formula  symmetry  system  theory  remark  result
trigonal LiNbO3  -  nickel-on-niobium substitution, using elemental reference phases for the atomic chemical potentials  HSE06  an unsure finite-size correction; a hybrid suits this metal reservoir poorly; not checked against measurements  formation energy with Fermi level at valence band top (charge -5) 25.25 eV
ordered In0.75Al0.25As  P-43m  rhodium-on-indium substitution, alloy with ordered site occupancies, growth conditions best suited to forming the defect, μ_Rh − μ_Rh(elemental) = -1.31 eV, μ_In − μ_In(elemental) = -0.5 eV  r2SCAN+rVV10 with HSE06 band edges  the defect may not keep this charge in a larger cell; not checked against measurements  formation energy with Fermi level at valence band top (charge +3) 2.96 eV; formation energy with Fermi level at valence band top (charge -2) 5.10 eV
rhombohedral BaTiO3  R3m  Pd on Ba's site, in the growth that favours it most, with chemical potentials relative to the elements of -0.08 eV for Pd and -5.79 eV for Ba  r2SCAN with HSE06 band edges  not checked against measurements  formation energy with Fermi level at valence band top (charge +2) -0.65 eV; formation energy with Fermi level at valence band top (charge +1) 0.56 eV; formation energy with Fermi level at valence band top (charge 0) 1.94 eV; formation energy with Fermi level at valence band top (charge -1) 4.64 eV; formation energy with Fermi level at valence band top (charge -2) 7.82 eV; formation energy with Fermi level in mid gap 1.94 eV
corundum (Al2O3)  -  platinum-on-aluminum substitution, using elemental reference phases for the atomic chemical potentials  HSE06  an unsure finite-size correction; a hybrid suits this metal reservoir poorly; not checked against measurements  formation energy with Fermi level at valence band top (charge -5) 41.07 eV
2H-MoTe2  P63/mmc  interstitial N, in the growth that favours it most, with chemical potentials relative to the elements of -1.03 eV for N  r2SCAN+rVV10 with HSE06 band edges  a lower state may be missing; not checked against measurements  formation energy with Fermi level at valence band top (charge +2) 2.62 eV; formation energy with Fermi level at valence band top (charge +1) 2.50 eV; formation energy with Fermi level at valence band top (charge 0) 2.99 eV; formation energy with Fermi level in mid gap 2.99 eV
ordered Mg0.25Zn0.75Se  P-43m  arsenic-on-selenium substitution, alloy with ordered site occupancies, growth conditions best suited to forming the defect, μ_As − μ_As(elemental) = -0.22 eV, μ_Se − μ_Se(elemental) = -1.48 eV  r2SCAN with HSE06 band edges  the defect may not keep this charge in a larger cell; an unsure finite-size correction; not checked against measurements  formation energy with Fermi level at valence band top (charge +4) 1.57 eV
tetragonal PbTiO3  P4mm  gold-on-titanium substitution, optimal growth conditions for doping, Au at 0 eV and Ti at -8.05 eV on a chemical-potential scale where the pure elements are 0  r2SCAN with HSE06 band edges  not checked against measurements  formation energy with Fermi level at valence band top (charge +1) 3.02 eV; formation energy with Fermi level at valence band top (charge 0) 3.36 eV; formation energy with Fermi level at valence band top (charge -1) 3.80 eV; formation energy with Fermi level at valence band top (charge -3) 6.16 eV; formation energy with Fermi level in mid gap 1.58 eV
Bi3SbTe6  R-3m  bromine-on-tellurium substitution, ordered alloy, substitution at a 3a site surrounded by 6 bismuth atoms on average 3.26 Å away, grown to best favour this substitution, with bromine and tellurium chemical potentials of -1.08 and -0.22 eV referenced to the pure elements  r2SCAN+rVV10 with HSE06 band edges + a hydrogenic model with r2SCAN's band mass  not checked against measurements  formation energy with Fermi level at valence band top (charge 0) 0.59 eV
polar orthorhombic HfO2  Pca21  iron in an interstitial position, under the most favourable growth conditions for the dopant, Δμ_Fe = 0 eV relative to the elemental phase  r2SCAN with HSE06 band edges  a lower state may be missing; the defect may not keep this charge in a larger cell; an unsure finite-size correction; not checked against measurements  formation energy with Fermi level at valence band top (charge +6) -6.18 eV
In4AsP3  P-43m  interstitial Pd, an ordered alloy, in the growth that favours it most, with chemical potentials relative to the elements of -0.83 eV for Pd  r2SCAN+rVV10 with HSE06 band edges  a lower state may be missing; not checked against measurements  formation energy with Fermi level at valence band top (charge +1) 1.37 eV; formation energy with Fermi level at valence band top (charge 0) 1.58 eV; formation energy with Fermi level in mid gap 1.58 eV
ordered In0.5Al0.5P  P-4m2  zinc in an interstitial position, under the most favourable growth conditions for the dopant, Δμ_Zn = 0 eV relative to the elemental phase  r2SCAN with HSE06 band edges  a lower state may be missing; not checked against measurements  formation energy with Fermi level at valence band top (charge +2) -0.38 eV; formation energy with Fermi level at valence band top (charge +1) 1.16 eV; formation energy with Fermi level at valence band top (charge 0) 2.99 eV; formation energy with Fermi level in mid gap 1.89 eV
antimonselite (Sb2Se3)  -  aluminum in an interstitial position, under the most favourable growth conditions for the dopant, Δμ_Al = -1.81 eV relative to the elemental phase  r2SCAN+rVV10 with HSE06 band edges  a lower state may be missing; not checked against measurements  formation energy with Fermi level at valence band top (charge +3) -1.15 eV; formation energy with Fermi level at valence band top (charge +2) -0.25 eV; formation energy with Fermi level at valence band top (charge +1) 0.28 eV; formation energy with Fermi level in mid gap 0.96 eV
cubic SrTiO3  Pm-3m  Gd on Sr's site, in the growth that favours it most, with chemical potentials relative to the elements of -2.57 eV for Gd and -2.26 eV for Sr  r2SCAN with HSE06 band edges  the guest's 4f shell is frozen; not checked against measurements  formation energy with Fermi level at valence band top (charge +1) -3.36 eV; formation energy with Fermi level in mid gap -1.69 eV
Mg3CdTe4  P-43m  Ag on Mg's site, an ordered alloy, in the growth that favours it most, with chemical potentials relative to the elements of -0.08 eV for Ag and -1.96 eV for Mg  r2SCAN+rVV10 with HSE06 band edges  the defect may not keep this charge in a larger cell; not checked against measurements  formation energy with Fermi level at valence band top (charge +2) 1.31 eV
ordered In0.25Al0.75P  P-43m  silver in an interstitial position, atomically ordered alloy, growth limit most favourable to defect formation, silver chemical potential of 0 eV measured from the element  r2SCAN with HSE06 band edges  a lower state may be missing; not checked against measurements  formation energy with Fermi level at valence band top (charge +1) 0.65 eV; formation energy with Fermi level at valence band top (charge -1) 5.38 eV; formation energy with Fermi level in mid gap 1.85 eV
Pb2ZrTiO6  R3m  manganese-on-zirconium substitution, optimal growth conditions for doping, Mn at -4.33 eV and Zr at -9.04 eV on a chemical-potential scale where the pure elements are 0  r2SCAN with HSE06 band edges  not checked against measurements  formation energy with Fermi level at valence band top (charge +3) -0.75 eV; formation energy with Fermi level at valence band top (charge +1) -0.11 eV; formation energy with Fermi level at valence band top (charge 0) 0.24 eV; formation energy with Fermi level at valence band top (charge -1) 2.21 eV; formation energy with Fermi level at valence band top (charge -2) 4.43 eV; formation energy with Fermi level in mid gap 0.24 eV